DFT results

When the (11-20) surface of Cs3(TeO3)I [P3] is calculated with DFT-r2SCAN, the surface energy γ is 0.1 J m⁻².

When the (110) surface of BeMn8SiB10O24Te2 [P-4] is calculated with r²SCAN+U, the surface energy γ is 1.1 J m⁻².

When the (110) surface of HfTi2Mn8Zn [Cm] is calculated with DFT-r2SCAN, the surface energy γ is 1.8 J m⁻².

We ran DFT-r2SCAN on MnTe2(010) [Pnnm] and found that its surface energy γ is 0.3 J m⁻².

We ran DFT-r2SCAN on Li8Zn2Ni6O15(101) [I4/mmm] and found that its surface energy γ is 1.3 J m⁻².

We ran DFT-r2SCAN on the (103) surface of CrTe [P42/mmc] and found that its surface energy γ is 0.4 J m⁻².

When the (112) surface of Ba2As [I4/mmm] is calculated with r²SCAN+rVV10, the surface energy γ is 0.6 J m⁻².

We ran DFT-r2SCAN on ZrNbSi(101) [Pnma] and found that its surface energy γ is 2.2 J m⁻².

When the (201) surface of Ba4Au2BiSb [P4/mmm] is calculated with r²SCAN+rVV10, the surface energy γ is 0.6 J m⁻².

We ran DFT-r2SCAN on MoC(106) [Amm2] and found that its surface energy γ is 3.6 J m⁻².

When the (110) surface of Na2CoAlO4 [Imma] (no spin) is calculated with DFT-r2SCAN, the surface energy γ is 0.9 J m⁻².

We ran r²SCAN+rVV10 on marcasite CoS2(101) and found that its surface energy γ is 0.7 J m⁻².

When the (11-20) surface of ZrNb3Fe6Ga2 [P3m1] is calculated with DFT-r2SCAN, the surface energy γ is 2.3 J m⁻².

When YTi3Mo2Fe12(10-10) [P-62m] is calculated with DFT-r2SCAN, the surface energy γ is 2.2 J m⁻².

We ran r²SCAN+U on Mg2FeOsO6(0001) [R3] and found that its surface energy γ is 1.3 J m⁻².

When Fe7Al(321) [Im-3m] is calculated with DFT-r2SCAN, the surface energy γ is 2.6 J m⁻².

When ZrO2 (monoclinic, P21/c) is measured, the mean surface energy is 3.4 J/m² (surface enthalpy, anhydrous surface, averaged over facets, calorimetry on nanoparticles). We ran DFT-r2SCAN on ZrO2(110) [I4/mmm] and found that its surface energy γ is 0.6 J m⁻².

We ran DFT-r2SCAN on ZrSn2O6(10-12) [P-31m] and found that its surface energy γ is 1.3 J m⁻².

When WFe5P3(011) [Amm2] is calculated with DFT-r2SCAN, the surface energy γ is 1.7 J m⁻².

When Cs12Ag2S5(103) [I4/mmm] is calculated with DFT-r2SCAN, the surface energy γ is 0.2 J m⁻².

We ran DFT-r2SCAN on MnFe3Si4(10-11) [R3] and found that its surface energy γ is 1.9 J m⁻².

We ran DFT-r2SCAN on Th2NiC(101) [Cmcm] (no spin) and found that its surface energy γ is 1.1 J m⁻².

When Cd3Cr9TeS15(001) [P1] is calculated with DFT-r2SCAN (remark: may be polar), the surface energy γ is 0.7 J m⁻².

We ran DFT-r2SCAN on SiPN3(11-1) [Cc] (remark: may be polar) and found that its surface energy γ is 2.0 J m⁻².